Simulation summary

DFT (PBEsol) gives monoclinic Au₃Pd₄Ti (space group C2/m, no. 12) a density of states within about 0.4 eV of the Fermi level of 0.531 states/eV per atom.

DFT (LDA) predicts that Cd replacing Au in hexagonal Au₂Nb (space group P6/mmm, no. 191) (substitution level 1/18) (remark: doubtful: it includes the strain energy of another functional's geometry) has a substitution energy of 0.70 eV.

hybrid DFT (HSE06) gives tetragonal SrRbCl₂Br(100) (space group P4/mbm, no. 127) (3.8 Å thick) an electron affinity of 1.93 eV.

DFT (PBEsol) predicts that Cd replacing Ti in orthorhombic perovskite TiBaO₃ (substitution level 1/8) (remark: doubtful: the moment doesn't fit the electron count, so bands are partly filled on this k-mesh) has a net spin moment of the cell of 0.513 μB and a largest spin moment on one atom of 0.036 μB.

DFT (r2SCAN) gives O replacing F (2-fold site) in rhombohedral Tl₂AgNaF₆ (space group R3, no. 146) (substitution level 1/18) a calculated gap between filled and empty levels of 0.929 eV.

DFT (r2SCAN) predicts that hexagonal AlCu₁₁(101̄0) (space group P6̄2m, no. 189) (3.8 Å thick) has a mean distance to the nearest neighbour of 2.442 Å, a distance between the film's outermost nuclei of 2.432 Å and a shortest distance between two atoms of 2.393 Å.

hybrid DFT (HSE06) gives a slab cut parallel to the (100) plane of Zn₂Pd₃Pt₂ (thickness: approx. 13 Å, indexing: ordered cell, substitution: Au for outermost Pd) a density of states within about 0.2 eV of the Fermi level of 0.283 states/eV per atom.

r2SCAN+D3(BJ) predicts that rhombohedral Sc₅C (space group R3̄m, no. 166) has a density of states within about 0.2 eV of the Fermi level of 1.379 states/eV per atom.

HSEsol gives the (110) surface of Fe4Pt3Ni (space group P4/mmm) (9.4 Å film) (remark: doubtful: it includes the strain energy of another functional's geometry) a surface energy of 2.33 J/m2.

PET-OMAD-S (machine-learned potential) gives rhombohedral SnLiBr₃(112̄0) (space group R3c, no. 161) (10.8 Å thick) a surface energy of 0.17 J/m2.

v2-sregTM gives orthorhombic TlAg₂AsS₄ (space group I222, no. 23) a calculated smallest direct gap of 1.042 eV.

BLYP predicts that tetragonal AgSb₃Te₄ (space group I4/mmm, no. 139) (remark: doubtful: it includes the strain energy of another functional's geometry) has an energy of formation of 0.07 eV/atom.